DFT results

When CsLiZnO2 [I-4m2] is calculated with MACE-MPA-0+D3(BJ) (machine-learned potential), the modulus of rigidity (Hill average) is 25.46 GPa, the Hill-averaged Young's modulus is 64.46 GPa, the elastic constant C11 is 119.5 GPa, the elastic constant C12 is 14.56 GPa, the elastic constant C13 is 20.77 GPa and the elastic constant C33 is 71.12 GPa.